First-principles data

When the reaction O-W(NtBu)2(NMe2)* + NH2 → O-W(NtBu)2(NMeCH2)* + NH3 (hydrogen abstraction by a radical; following O-H* + W(NtBu)2(NMe2)2 → O-W(NtBu)2(NMe2)* + HNMe2; the grafted W is bonded to one O of the surface) on α-cristobalite SiO2(101) with 4.9 single silanols per nm² (1.63 nm² cell) is calculated with transition-state theory on r2SCAN+rVV10 (remark: not checked against measurements; depends by tenths of an eV on whether the radical is hydrogen-bonded; depends on whether the radical takes a hydrogen bond), the log10(r/s⁻¹) per free site from the gas at 1 Torr and 100 °C is 4.2, the log10(r/s⁻¹) per free site from the gas at 1 Torr and 200 °C is 4.1, the log10(r/s⁻¹) per free site from the gas at 1 Torr and 300 °C is 4.1, the log10(r/s⁻¹) per free site from the gas at 1 Torr and 400 °C is 4.0, the log10(k/s⁻¹) from the adsorbed state at 100 °C is 10.8 and the log10(k/s⁻¹) from the adsorbed state at 200 °C is 11.1.